At the r2SCAN+rVV10 level, the HoHg(110)/Cu2O(110) interface (remark: this method failed a lab check: work of separation) shows a work of interfacial separation of 3.51 J/m^2.
At the r2SCAN+rVV10 with HSE06 band edges level, a Cu2ZnGeS4(103)/CuInS2(103) stack, lattice match 2 shows an E_v(Cu2ZnGeS4) - E_v(CuInS2) of 0.0684 eV and an E_c(Cu2ZnGeS4) - E_c(CuInS2) of 0.542 eV.